DFT results

| Crystal | Space group | System | Method | Remark | Surface energy [J/m²] |
|---|---|---|---|---|---|
| Na3Ba4AgTe3SeF4 | Cm | (10-1) surface | r2SCAN+rVV10 | - | 0.48 |
| CaCuHO5P | P2_12_12_1, #19 | (101)-oriented surface | DFT-r2SCAN | - | 0.82 |
| CaInSe8Y3Zn | R3m, #160 | (0001)-oriented surface | r2SCAN+rVV10 | may be polar | 0.58 |
| Zn3V2O8 | P4332 | (111) surface | DFT-r2SCAN | may be polar | 1.10 |
| Mo8Nb12Pd7S32Sc2Se8 | R3m, #160 | (0001)-oriented surface | DFT-r2SCAN | - | 0.21 |
| Nb6O | Fddd, #70 | (011)-oriented surface | DFT-PBEsol | - | 2.67 |
| IOs2Pr2 | P6_3/mmc, #194 | (0001)-oriented surface | r2SCAN+rVV10 | - | 0.54 |
| Cu2IrZn | P4/nmm, #129 | (103)-oriented surface | DFT-r2SCAN | - | 1.69 |